DFT results

compound  symmetry  system  method  remark  result
Hf3TiSe5Te3  P3m1  +0.8% uniaxial strain along [1-100]  rev-vdW-DF2  doubtful  N(E) within ~0.4 eV of EF 0.319 states/eV per atom
monoclinic GeLa₃S₂  #15  -  HSE06 hybrid DFT  -  N(E) within ~0.4 eV of EF 0.268 states/eV per atom
tetragonal Mn₅SeTe₄  #119  no spin  mBEEF  -  N(E) within ~0.4 eV of EF 0.983 states/eV per atom
tetragonal BaGeHgSr  #129  -  r2SCAN meta-GGA  -  N(E) within ~0.4 eV of EF 0.533 states/eV per atom; energy relative to the F4̄3m ordering 85.52 meV/atom